Calculated properties

Within PET-OMAD-S (machine-learned potential), CaIrGaZn in R3m is found to have a lowest optical phonon at the zone centre (negative if imaginary) of 90.92 cm⁻¹.

Within MACE-MPA-0 (machine-learned potential), Au4 Ti1 in I4/m, tetragonal (uniaxially strained by +1.5% along [100], zero transverse strain) is found to have a lowest optical phonon at the zone centre (negative if imaginary) of 53.96 cm⁻¹.

Within HSE06, MgBi2HfO6 in R3 (+4.5% shear strain between [11-20] and [0001]) is found to have a lowest optical phonon at the zone centre (negative if imaginary) of 57.26 cm⁻¹.

Within PBEsol, Bi1 O2 Y2 in I4/mmm, tetragonal (+2.4% (100) biaxial strain) is found to have a lowest optical phonon at the zone centre (negative if imaginary) of 53.71 cm⁻¹.

Nb6 W1 in C2/m, monoclinic was studied in PBEsol, where its lowest optical phonon at the zone centre (negative if imaginary) equals 95.52 cm⁻¹.

B6 Sc2 Ti1 in P6/mmm, hexagonal was studied in PBEsol, where its lowest optical phonon at the zone centre (negative if imaginary) equals 301.6 cm⁻¹, its resistivity from phonons at 300 K (in the basal plane) equals 8.418 μΩ cm, its resistivity from phonons at 300 K (along c) equals 12.58 μΩ cm, its electron-phonon coupling constant λ equals 0.287 and its electrons' mean free path at 300 K equals 13.54 nm.

Within PET-MAD-S 1.6 (machine-learned potential), Ga1 La2 Te1 in Cmcm, orthorhombic is found to have a lowest optical phonon at the zone centre (negative if imaginary) of 29.93 cm⁻¹.

Within r2SCAN, CrCoNi2 in P4/mmm (on the lattice of CrCoPt2) is found to have a lowest optical phonon at the zone centre (negative if imaginary) of 128.7 cm⁻¹.

Within HSE06+D3, Al1 Cl2 Ga1 O2 in Pmm2, orthorhombic is found to have a lowest optical phonon at the zone centre (negative if imaginary) of 113.6 cm⁻¹.

1T-VS2 (uniaxially strained by -1.2% along [11-20]) was studied in r2SCAN+D3(BJ), where its lowest optical phonon at the zone centre (negative if imaginary) equals 144.8 cm⁻¹.

Cu2 Mg1 Se2 in R-3m, rhombohedral was studied in PET-OMAD-S (machine-learned potential), where its lowest optical phonon at the zone centre (negative if imaginary) equals 67.34 cm⁻¹.

Within MACE-MPA-0 (machine-learned potential), B1 Co1 Pt1 Y2 in P4/mmm, tetragonal (+3% (110) biaxial strain) is found to have a lowest optical phonon at the zone centre (negative if imaginary) of -44.62 cm⁻¹.

Within PBEsol, Ag1 Rh2 Y3 in P4/mmm, tetragonal (-1.5% (001) biaxial strain) is found to have a lowest optical phonon at the zone centre (negative if imaginary) of 63.15 cm⁻¹.

Within HSE06, Cu1 Rh1 Te4 in P2/m, monoclinic (at 2 gigapascals) is found to have a lowest optical phonon at the zone centre (negative if imaginary) of 66.10 cm⁻¹.

Within r2SCAN, Pb3 S4 Sn1 in C2/m, monoclinic ((001) biaxial strain, ε∥ = +1.5%, ε⊥ = 0) is found to have a lowest optical phonon at the zone centre (negative if imaginary) of -74.54 cm⁻¹.

As1 Mg4 P2 Rb1 in P4/mmm, tetragonal (uniaxially strained by +1.2% along [100]) was studied in r2SCAN, where its lowest optical phonon at the zone centre (negative if imaginary) equals 31.46 cm⁻¹.

Within HSE06, Pd3 Sn1 in Pmmn, orthorhombic is found to have a lowest optical phonon at the zone centre (negative if imaginary) of 59.20 cm⁻¹.

Fe1 Mn1 Nb4 Ta4 in Cmmm, orthorhombic (uniaxially strained by +0.8% along [010]) was studied in MACE-MPA-0 (machine-learned potential), where its lowest optical phonon at the zone centre (negative if imaginary) equals 68.78 cm⁻¹.

Cs1 K1 S1 in R-3m, rhombohedral was studied in PBEsol, where its lowest optical phonon at the zone centre (negative if imaginary) equals 47.66 cm⁻¹, its mean electronic relative permittivity equals 3.446, its long-wavelength refractive index (mean over directions) equals 1.856 and its birefringence (extraordinary less ordinary index) equals -0.024.

Cu2 Mg1 O4 in Pmna, orthorhombic was studied in PET-OMAD-S (machine-learned potential), where its lowest optical phonon at the zone centre (negative if imaginary) equals -162.7 cm⁻¹.

Cr2Ir in Cmcm (+1.12% shear strain between [100] and [010]) was studied in PET-OMat-S (machine-learned potential), where its lowest optical phonon at the zone centre (negative if imaginary) equals 100.1 cm⁻¹.

Be1 Se1 Te1 Zn1 in P3m1, trigonal (at 0.5 gigapascals) was studied in PBEsol (remark: doubtful: the differences between the cells may be largely numerical noise or rounding), where its lowest optical phonon at the zone centre (negative if imaginary) equals 59.37 cm⁻¹.

Ga2 Ge2 Mg1 in I4/mmm, tetragonal was studied in MACE-MPA-0 (machine-learned potential), where its lowest optical phonon at the zone centre (negative if imaginary) equals -44.00 cm⁻¹.

Within r2SCAN, CsRbSn2O3 in R-3m (-2.4% biaxial strain in the (10-10) plane, other dimensions held) is found to have a lowest optical phonon at the zone centre (negative if imaginary) of 54.92 cm⁻¹.

Within PBEsol0, F6 Fe1 Li1 in R-3, rhombohedral (+3.6% [0001]/[11-20] shear strain) is found to have a lowest optical phonon at the zone centre (negative if imaginary) of 80.80 cm⁻¹.

C54 RuAl2 (uniaxially strained by +1.5% along [010]) was studied in LDA, where its lowest optical phonon at the zone centre (negative if imaginary) equals 136.0 cm⁻¹.

Mn1 Ni7 in Fm-3m, cubic (-1.5% (001) biaxial strain) was studied in HSE06 (remark: doubtful: the cells may be in different spin or electronic states, so their differences needn't come from the stated change), where its lowest optical phonon at the zone centre (negative if imaginary) equals 131.5 cm⁻¹.

As2 Ga1 N2 Sb3 in Cmm2, orthorhombic was studied in PBEsol, where its lowest optical phonon at the zone centre (negative if imaginary) equals -108.2 cm⁻¹.

C49-TiSi2 ((100) biaxial strain, ε∥ = +2%, ε⊥ = 0) was studied in HSE06, where its lowest optical phonon at the zone centre (negative if imaginary) equals 192.0 cm⁻¹.

Within r2SCAN, Sc3N2 in P-3m1 (+1.5% biaxial strain in the (0001) plane) is found to have a lowest optical phonon at the zone centre (negative if imaginary) of 149.1 cm⁻¹.

As1 Ga2 In1 P2 in I-4m2, tetragonal (at 0.5 gigapascals) was studied in GFN1-xTB (tight binding), where its lowest optical phonon at the zone centre (negative if imaginary) equals 61.07 cm⁻¹.

Al2 As2 In1 Sb1 in P3m1, trigonal was studied in PBEsol, where its lowest optical phonon at the zone centre (negative if imaginary) equals 40.54 cm⁻¹.